Formula	Symmetry	Case	Functional	Remark	Formation energy [eV]
MoPtNi4	F-43m	neutral Ni vacancy, 24-atom cell, from the pure elements	MS0	doubtful: it includes the strain energy of another functional's geometry	0.8
Hg3Zn5S4Se4	Pm	neutral Se vacancy (site 2 of 4), 32-atom cell, from the pure elements	r2SCAN meta-GGA	-	1.8
tantalum tungsten aluminum carbide (Ta2WAlC2)	P3m1	Va_Al× defect (next to 6 Al, 3 Ta and 3 W), vs. pure elements, 48 atoms/cell	r²SCAN+SOC	doubtful: it includes the strain energy of another functional's geometry	1.9
strontium platinum gallium antimonide (Sr2Pt4Ga3Sb)	P-4m2	Sb_Ga× defect (4-fold site), vs. pure elements, 30 atoms/cell	GGA-PBEsol	-	0.5
Zr3ZnIn2 intermetallic	P4/mmm	Va_Zn× defect, vs. pure elements, 24 atoms/cell	GGA-PBEsol	-	2.1
Ba4Ca3Mg	P4/mmm	neutral Ca vacancy (12-fold site), 32-atom cell, from the pure elements	r2SCAN meta-GGA	doubtful: it relaxed to a cell whose proportions differ from the given one's by over 8%	0.8
WMoS2SeTe	P3m1	Va_Mo× defect (next to 6 Te), vs. pure elements, 36 atoms/cell	vdW-DF2	doubtful: it includes the strain energy of another functional's geometry	0.6
NbW3Se7Te	P3m1	Va_W× defect (site 2 of 3), vs. pure elements, 48 atoms/cell	optB88-vdW	doubtful: it includes the strain energy of another functional's geometry	2.5
In7P5As2	P1	neutral P vacancy (site 1 of 5), 28-atom cell, from the pure elements	PET-OMat-S (machine-learned potential)	-	2.1
SiGe	Imm2	Va_Si× defect (site 3 of 5), 32-site supercell, μ_Si at the Si-rich limit	DFT-LDA	-	3.0
tantalum ruthenium boride (TaRuB)	Pmma	Va_B× defect (9-fold site), vs. pure elements, 36 atoms/cell	r2SCAN meta-GGA	-	1.6
SrMgPt2Zn	I-4m2	neutral Zn-on-Pt antisite, 25-atom cell, from the pure elements	MACE-MPA-0 (machine-learned potential)	-	1.3
In3GaP4	Pmm2	neutral In-on-Ga antisite, 32-atom cell, from the pure elements	HSE06 hybrid DFT	doubtful: it includes the strain energy of another functional's geometry	0.3
HfNb2VN4	P3m1	neutral Nb-on-V antisite, 32-atom cell, from the pure elements	GGA-PBEsol	-	-0.5
CdZn5SSe5	P3m1	Va_Se× defect (site 5 of 5), vs. pure elements, 36 atoms/cell	HSE06 hybrid DFT	doubtful: it includes the strain energy of another functional's geometry	3.6
Nb2VCN2	P3m1	Va_V× defect (next to 6 N), vs. pure elements, 48 atoms/cell	HSE06 hybrid DFT	doubtful: it includes the strain energy of another functional's geometry	1.6
LaCo2BP	I4mm	P_B× defect, vs. pure elements, 25 atoms/cell	AM05	doubtful: it includes the strain energy of another functional's geometry	-1.4
AcHgO6I	P312	neutral Hg interstitial, 27-atom cell, from the pure elements	GGA-PBEsol	-	2.1
Hf3CuZn8 intermetallic	Cm	N_i× defect, vs. pure elements, 36 atoms/cell	GGA-PBEsol	-	-1.0
Pd5AuAl6 intermetallic	P2/m	Au_Pd× defect (site 2 of 3), vs. pure elements, 24 atoms/cell	MACE-MPA-0 (machine-learned potential)	-	1.2
Co3NiSiGe	Pmn21	neutral Si vacancy, 24-atom cell, from the pure elements	DFT-LDA	doubtful: it includes the strain energy of another functional's geometry	3.5
calcium yttrium hafnium arsenide (CaY2HfAs4)	P2/m	Va_Y× defect (site 1 of 2), vs. pure elements, 32 atoms/cell	r2SCAN meta-GGA	-	5.9
Ti2Al5 intermetallic	P-1	Va_Al× defect (site 1 of 3), 28-site supercell, μ_Al at the Al-rich limit	HSE06 hybrid DFT	doubtful: it includes the strain energy of another functional's geometry	1.9
CaMg8Al4 intermetallic	C2/m	Ca_Al× defect, vs. pure elements, 26 atoms/cell	r2SCAN meta-GGA	-	1.1
indium gallium aluminum phosphide (InGa5Al2P8)	Pm	In_P× defect (site 6 of 8), vs. pure elements, 32 atoms/cell	TM	doubtful: it includes the strain energy of another functional's geometry	3.6
MgPd6Ag5 intermetallic	C2/m	Va_Ag× defect (site 1 of 3), vs. pure elements, 36 atoms/cell	GGA-PBEsol	-	1.6
Ga5AlNP5	Pm	Li_i× defect, vs. pure elements, 24 atoms/cell	PBEsol+D3(BJ)	doubtful: it includes the strain energy of another functional's geometry	-0.1
HfTaS2Te2	P3m1	Ta_i× defect, vs. pure elements, 24 atoms/cell	vdW-DF-C09	doubtful: it includes the strain energy of another functional's geometry	0.4
HgZn4S2Te3	Cm	Hg_Zn× defect (site 2 of 4), vs. pure elements, 30 atoms/cell	HSE06 hybrid DFT	-	1.0
yttrium scandium aluminum nitride (YSc4AlN6)	Cm	Va_N× defect (next to 2 Al and 4 Sc), vs. pure elements, 24 atoms/cell	SCAN	doubtful: it includes the strain energy of another functional's geometry	3.8
ScCr2Pd9	P4/mmm	neutral Pd vacancy (site 1 of 4), 48-atom cell, from the pure elements	MACE-MPA-0 (machine-learned potential)	not the ground state	1.5
Pd2AuTe6	P-31m	neutral Te vacancy, 27-atom cell, from the pure elements	SOGGA11	doubtful: it includes the strain energy of another functional's geometry	2.2